reaction Rh(acac)(cod)* + H* → Rh(cod)* + Hacac* on Rh(211), Hacac: acetylacetone (enol), acac: acetylacetonate, cod: 1,5-cyclooctadiene
functional: rev-vdW-DF2
remark: this method missed its lab check; a lower path, on which other bonds change too, may exist; the barrier may be far too high, as the path may not begin at the reactant's lowest pose; only an estimate, as no saddle converged
transition-state energy relative to the separately adsorbed reactants: 0.83 eV

the reaction CH3C(CH)(O)O* + O* → CH3C(C)(O)O* + OH* on Ir(100)
functional: RPBE//rev-vdW-DF2
transition-state energy relative to the separately adsorbed reactants: 0.81 eV